First-principles data

* Sn3Nb4 [I4/mmm], Al_Sn (14-fold site), substituted fraction x = 1/15: r2SCAN+rVV10 (remark: doubtful) energy of substitution -0.21 eV